| Crystal | System | Method | Remark | Result |
|---|---|---|---|---|
| O on N's site with added H near the interface of Al2O3 on GaN(0001) | 0.9 Å into the GaN from interface 1, the Ga face, (0001), of GaN against Al2O3 | r2SCAN | one site in one model; not checked against measurements | binding energy (positive if bound) relative to interstitial H 5.1 Å into the GaN (Fermi level at the VBM of GaN) 0.83 eV; binding energy (positive if bound) relative to interstitial H 5.1 Å into the GaN (Fermi level at mid-gap of GaN) 0.83 eV; binding energy (positive if bound) relative to interstitial H 5.1 Å into the GaN (Fermi level at the CBM of GaN) 1.32 eV |
| dangling bond on a Ga atom bonded to three N, with H added, near the interface of HfO2 on GaN(0001) | at a depth of 0.7 Å in GaN, measured from interface 1 between its Ga face (0001) and HfO2 | r2SCAN | one site in one model; a lower structure may be missing; a form with H as a separate proton is probably lower; not checked against measurements | binding energy (positive if bound) relative to interstitial H 5.1 Å into the GaN (Fermi level at the VBM of GaN) -1.65 eV |